First-principles data

Calculations on an R-type WS2 homobilayer with AbA BcB stacking (out-of-plane pressure of 0.5 GPa, stacking labeled bottom to top, anions in uppercase) with rev-vdW-DF2 (remark: not checked against measurements) yield a VB edge position relative to E_vac on the upper side of -5.548 eV and a CBM energy referenced to the top-surface vacuum level of -4.170 eV.
Calculations on a MoS2/WS2/MoS2 trilayer with AbA BcB AbA stacking (bottom to top) (stacking sequence read from the bottom up, capital letters denote anions, lattice-matched by strain) with LDA (remark: not checked against measurements) yield a VB edge position relative to E_vac on the upper side of -5.370 eV and a CBM energy referenced to the top-surface vacuum level of -4.405 eV.
With HSE06 on r2SCAN+rVV10 geometries, we obtain for an antiparallel bilayer of boron phosphide on MoS2 in AbA Ba stacking (stacking sequence read from the bottom up, capital letters denote anions, lattice-matched by strain) (remark: not checked against measurements) a VB edge position at K relative to E_vac on the upper side of -5.434 eV, a layer-projected weight of the valence band maximum (VBM) on layer 1 from the bottom of 1 %, a layer-projected weight of the valence band maximum (VBM) on layer 2 from the bottom of 99 %, a conduction band edge at K with respect to the vacuum level above the slab of -4.198 eV, a proportion of the conduction-band-edge state localised in layer 1 from the bottom of 100 % and a proportion of the conduction-band-edge state localised in layer 2 from the bottom of 0.00 %.
Calculations on bilayer α-In2Se3 with AbBcA BaCcB stacking (tetrahedral sides facing away from each other) (out-of-plane pressure of 8 GPa, stacking labeled bottom to top, anions in uppercase) with LDA (remark: not checked against measurements; rough, as the gap is nearly or fully closed; a layer's own planes slip at some shifts, so it may keep its form only by symmetry; the stacking is a saddle in r2SCAN+rVV10 once the layers' own planes may shear) yield a VB edge position relative to E_vac on the upper side of -4.586 eV and a CBM energy referenced to the top-surface vacuum level of -4.585 eV.
Calculations on a 5-layer stack of InSe in AbbA BccB AbbA BccB AbbA stacking (stacking sequence read from the bottom up, capital letters denote anions) with LDA (remark: not checked against measurements) yield a VB edge position relative to E_vac on the upper side of -5.487 eV and a CBM energy referenced to the top-surface vacuum level of -4.901 eV.
With HSE06 on r2SCAN+rVV10 geometries, we obtain for a parallel bilayer of PtS2 on H-MoTe2 in AbA BcA stacking (stacking sequence read from the bottom up, capital letters denote anions, lattice-matched by strain) (remark: not checked against measurements) a VB edge position at K relative to E_vac on the upper side of -5.509 eV, a layer-projected weight of the valence band maximum (VBM) on layer 1 from the bottom of 100 %, a layer-projected weight of the valence band maximum (VBM) on layer 2 from the bottom of 0.00 %, a conduction band edge position E_c relative to the upper vacuum level, at 0.50 of the way from the zone center to M of -4.346 eV, a proportion of the conduction-band-edge state localised in layer 1 from the bottom of 10 % and a proportion of the conduction-band-edge state localised in layer 2 from the bottom of 90 %.
Calculations on ZrS2 on H-MoTe2 (antiparallel heterobilayer, AbA BaC stacking) (stacking sequence read from the bottom up, capital letters denote anions, lattice-matched by strain) with HSE06 on r2SCAN+rVV10 geometries (remark: not checked against measurements) yield a VB edge position at K relative to E_vac on the upper side of -5.372 eV, a layer-projected weight of the valence band maximum (VBM) on layer 1 from the bottom of 100 %, a layer-projected weight of the valence band maximum (VBM) on layer 2 from the bottom of 0.00 %, a M-point conduction-band minimum (CBM) measured from the upper-surface vacuum level of -5.217 eV, a proportion of the conduction-band-edge state localised in layer 1 from the bottom of 2 % and a proportion of the conduction-band-edge state localised in layer 2 from the bottom of 98 %.
With rev-vdW-DF2 with spin-orbit coupling, we obtain for a 4-layer stack of H-MoTe2 in AbA BaB AbA BaB stacking (stacking sequence read from the bottom up, capital letters denote anions) (remark: not checked against measurements) a Γ-point valence band edge referenced to the upper vacuum level of -4.945 eV, a layer-projected weight of the valence band maximum (VBM) on layer 1 from the bottom of 10 %, a layer-projected weight of the valence band maximum (VBM) on layer 2 from the bottom of 40 %, a layer-projected weight of the valence band maximum (VBM) on layer 3 from the bottom of 40 %, a layer-projected weight of the valence band maximum (VBM) on layer 4 from the bottom of 10 % and an E_C − E_vac,top at 0.60 of the Γ→K path of -4.161 eV.
With optB86b-vdW, we obtain for the AbA BcB AbA BcB AbA BcB polytype of 6-layer MoSe2 (stacking sequence read from the bottom up, capital letters denote anions) (remark: not checked against measurements) a VB edge position relative to E_vac on the upper side of -5.204 eV and a CBM energy referenced to the top-surface vacuum level of -4.289 eV.
Calculations on the AbA BaB AbA configuration of a MoSe2/WSe2/MoSe2 heterostack (bottom → top) (stacking sequence read from the bottom up, capital letters denote anions, lattice-matched by strain) with HSE06 on r2SCAN+rVV10 geometries (remark: not checked against measurements) yield a Γ-point valence band edge referenced to the upper vacuum level of -5.381 eV, a layer-projected weight of the valence band maximum (VBM) on layer 1 from the bottom of 17 %, a layer-projected weight of the valence band maximum (VBM) on layer 2 from the bottom of 66 %, a layer-projected weight of the valence band maximum (VBM) on layer 3 from the bottom of 17 %, a conduction band edge at K with respect to the vacuum level above the slab of -3.810 eV and a proportion of the conduction-band-edge state localised in layer 1 from the bottom of 50 %.
Calculations on a bilayer of α-In2Se3-type Ga2S3 (fourfold side down) in AbBcA BcCaB stacking (stacking sequence read from the bottom up, capital letters denote anions) with HSE06 on r2SCAN+rVV10 geometries (remark: not checked against measurements) yield an E_v relative to the top-surface vacuum level (maximum at k = 0.31 × ΓM from Γ) of -7.507 eV, a layer-projected weight of the valence band maximum (VBM) on layer 1 from the bottom of 0.00 %, a layer-projected weight of the valence band maximum (VBM) on layer 2 from the bottom of 100 %, a M-point conduction-band minimum (CBM) measured from the upper-surface vacuum level of -6.384 eV, a proportion of the conduction-band-edge state localised in layer 1 from the bottom of 99 % and a proportion of the conduction-band-edge state localised in layer 2 from the bottom of 1 %.
Calculations on a 5-layer stack of BN in Ab Bc Cb Ac Cb stacking (stacking sequence read from the bottom up, capital letters denote anions) with rev-vdW-DF2 (remark: not checked against measurements) yield a VB edge position relative to E_vac on the upper side of -5.905 eV and a CBM energy referenced to the top-surface vacuum level of -1.799 eV.
Calculations on an antiparallel bilayer of boron phosphide on WS2 in AbA Cb stacking (stacking sequence read from the bottom up, capital letters denote anions, lattice-matched by strain) with optB86b-vdW (remark: not checked against measurements) yield a VB edge position relative to E_vac on the upper side of -5.267 eV and a CBM energy referenced to the top-surface vacuum level of -4.379 eV.
With LDA, we obtain for a 3-layer WSe2 nanosheet with AbA CaC AbA interlayer registry (stacking sequence read from the bottom up, capital letters denote anions) (remark: not checked against measurements) a VB edge position relative to E_vac on the upper side of -5.157 eV and a CBM energy referenced to the top-surface vacuum level of -4.050 eV.
With rev-vdW-DF2 with spin-orbit coupling, we obtain for monolayer WS2 on a polar monolayer of CuGaP2Se6 (2×2 on 1×1 cells, the polar layer strained to fit, the polar layer's dipole towards WS2, which lies on its side with the Cu) (remark: not checked against measurements) a valence band maximum relative to the vacuum above (at Γ in the supercell's folded zone) of -5.604 eV, a layer-projected weight of the valence band maximum (VBM) on layer 1 from the bottom of 99 %, a layer-projected weight of the valence band maximum (VBM) on layer 2 from the bottom of 1 %, a conduction band minimum at the supercell Γ point relative to the vacuum level above of -4.712 eV, a proportion of the conduction-band-edge state localised in layer 1 from the bottom of 93 % and a proportion of the conduction-band-edge state localised in layer 2 from the bottom of 7 %.
With r2SCAN+rVV10, we obtain for the SnS-type GeS monolayer (armchair strain: +4%, zigzag axis: fixed, ions relaxed, initial structure: polar) (remark: not checked against measurements) a Γ-point valence band edge referenced to the upper vacuum level of -5.417 eV and an E_C − E_vac,top at 0.74 of the Γ→Y path of -3.351 eV.